First-principles data

compound	space group	method	remark	result
Ca4TbO(BO3)3 (terbium calcium oxyborate)	Cm	HSE	4f levels left out	theoretical lowest direct bandgap 6.21 eV
C6H11AlCl2O	P-1	HSE	-	theoretical band gap 7.34 eV
lithium mercury bromide Li2HgBr4	I-4	HSE	-	theoretical lowest direct bandgap 3.60 eV; theoretical SOC-corrected band gap 3.43 eV; theoretical direct band gap with SOC 3.43 eV
intermetallic LaPt3Cu2	P6/mmm	r²SCAN	-	real dielectric function ε1(633 nm) -4.4; ε2 at 633 nm 25
KCmGeS4	P21	r2SCAN+rVV10	-	average net Bader charge per K atom 0.85 e; average Bader charge of Cm 1.89 e; average net Bader charge per Ge atom 1.40 e; average net Bader charge per S atom -1.03 e
Tl6SeS2	P31m	r2SCAN+rVV10	-	B/G 2.25; speed of longitudinal sound waves 2.05 km s⁻¹; transverse sound velocity 1.08 km s⁻¹; Debye velocity 1.21 km s⁻¹; TD 117 K; theoretical minimum κL 0.25 W m⁻¹ K⁻¹
cesium lanthanum actinium oxide Cs2LaAcO4	P2/m	r2SCAN shifted to the HSE06 gap	-	long-wavelength limit of the optical refractive index n∞ 1.90; high-frequency relative permittivity 3.61; index of refraction at 589 nm 1.94; double refraction at long wavelengths 0.053; optical birefringence at 589 nm 0.058; Abbe's number 34
iron cobalt platinum nitride Fe2CoPtN	P4/mmm	r²SCAN	-	N 2p orbital occupancy per atom 4.4; DOS-weighted average of E − EF over occupied N 2p states -6.71 eV